First-principles data

Fe2O5P (C2/c) | r2SCAN+U | nearest-neighbour P–O distance: 1.53 Å | nearest-neighbour Fe–O distance: 2.01 Å
(10-1)-oriented Sc6As5Te surface (C2/m), terminated by Sc over Sc4As5Te | r²SCAN | direction-averaged surface stress (tensile positive): 1.7 N/m
PaS2I (Pmmn) | r2SCAN+rVV10 | E_vac − E_CBM (monolayer): 5.47 eV | layer thickness d (between outermost atomic centres): 7.70 Å | interlayer d-spacing of the bulk: 8.53 Å | minimum interlayer atom–atom distance: 3.83 Å
La2S3 (Pnma), N on S's site, site 4c at 0.15 0.25 0.78, in the growth that favours it most | r2SCAN+rVV10 with HSE06 band edges | formation energy (charge +3, Fermi level at VBM): 1.70 eV | formation energy (charge +2, Fermi level at VBM): 0.87 eV | formation energy (charge +1, Fermi level at VBM): 1.11 eV | formation energy (charge -1, Fermi level at VBM): 2.88 eV
(111)-oriented C15 Cr2Ta surface, terminated by 3 Cr over Ta and, on the other side, terminated by Ta over Cr | r²SCAN | avg. surface energy γs: 3.71 J/m^2 | mean tensile surface stress averaged over in-plane directions: 3.2 N/m
alpha-quartz SiO2 (P3221), C on Si's site next to a vacancy of O | r²SCAN (remark: C_Si–v_O(0) may not be converged; C_Si–v_O(0) has rearranged away from the named sites) | metastable trap level Et − Ev (1+/0): 2.49 eV
(010)-oriented UNa2TeO7 surface (Ama2), terminated by a half layer of Na2Te2 over O and 2 O, from the bulk band edges | HSE06 | ionisation energy: 6.23 eV
SnNb2O6 (C2/c), (110) surface, ending in O over Sn, half a plane of O, Nb, 2 O and O, from the bulk band edges | HSE06 | electron affinity χ: 3.51 eV
Ta3As (C2/c), (001) surface, ending in Ta over Ta and Ta | r²SCAN | direction-averaged surface stress (tensile positive): 0.0 N/m
Zn5Te4S (Imm2), S on Zn's site, site 2a at 0 0 0 | HSE06 (remark: further charges may be stable) | trap level Et − Ev (0/2-): 1.19 eV | trap depth Ec − Et (0/2-): 0.77 eV
CdSiAsP (I212121), As-site vacancy, in the growth that favours it most | r2SCAN with HSE06 band edges (remark: further charges may be stable) | formation energy (charge +3, Fermi level at VBM): 1.58 eV | formation energy (charge +2, Fermi level at VBM): 1.66 eV | formation energy (charge +1, Fermi level at VBM): 1.71 eV | formation energy (charge 0, Fermi level at VBM): 2.25 eV | formation energy (charge -1, Fermi level at VBM): 3.11 eV | formation energy (charge -2, Fermi level at VBM): 5.02 eV
BaMg2Bi2 (P-3m1), K on Ba's site, in the growth that favours it most | r2SCAN+rVV10 with HSE06 band edges | formation energy (charge 0, Fermi level at VBM): 0.38 eV | formation energy (charge -1, Fermi level at VBM): 0.40 eV
(100)-oriented L21 GaFeCo2 surface, terminated by a half layer of FeGa over 2 Co | r²SCAN | direction-averaged surface stress (tensile positive): 2.7 N/m
alpha-GaN | r²SCAN | heat of formation: -0.65 eV per atom [experimental value: formation enthalpy -160 kJ/mol]
Fe2YO4 (C2/m) | r2SCAN+U | magnetic moment per atom: 0.00 μB/atom
SnMg2GeN4 (Pmn21), Mg antisite on the Sn site, in equilibrium with the phases into which the crystal would decompose | r2SCAN with HSE06 band edges | formation energy for EF in the middle of the band gap: 2.67 eV
monoclinic ZrO2 (P21/c), F–Ga complex (F_O–Ga_Zr) | PBE0 | complex binding energy for F_O^• + Ga_Zr^× → (F_O–Ga_Zr)^• (positive if bound): 0.28 eV | complex binding energy for F_O^• + Ga_Zr′ → (F_O–Ga_Zr)^× (positive if bound): 0.56 eV
Cu2AgPSe4 (I-42m), Tb at the Ag position | DD-RSH-CAM (remark: further charges may be stable; 4f levels left out) | trap level Et − Ev (2+/1+): 0.83 eV | trap depth Ec − Et (2+/1+): 0.73 eV | trap level Et − Ev (1+/0): 0.91 eV | trap depth Ec − Et (1+/0): 0.66 eV
Ba3Nb0.5As1.5O8 (R-3m), random alloy | r²SCAN | heat of formation: -2.68 eV per atom
beta-Sr2SiO4 (P21/c), interstitial Sr, in the growth that favours it most | r2SCAN with HSE06 band edges (remark: further charges may be stable) | formation energy (charge +2, Fermi level at VBM): -3.72 eV | formation energy (charge +1, Fermi level at VBM): 1.51 eV | formation energy (charge 0, Fermi level at VBM): 7.26 eV
(10-1)-oriented CrAlY2O6 surface (P21/c), terminated by 2 O over O | r2SCAN+U | surface formation energy: 1.81 J/m^2
(001)-oriented RuZnO4 surface (P2/c), terminated by O over O | r²SCAN | electron work function: 6.44 eV
(10-11)-oriented ScS surface (P63/mmc), terminated by a half layer of S over S and Sc | r²SCAN | direction-averaged surface stress (tensile positive): 1.2 N/m
LiYGa4 (P-6m2), (0001) surface, ending in Ga over Ga and Y | r²SCAN | electron work function: 4.31 eV